DFT results

Task: estimate the r²SCAN+rVV10 result for antipolar orthorhombic Pbca ZrO2 with an uncompensated oxygen-vacancy concentration of 3.12% of O sites (constrained to polar-phase (001) (ε_biaxial = -2%), own most stable orientation, Zr32O62 per cell).
Answer: mean Bader charge of Zr 2.61 e and mean Bader charge of O -1.35 e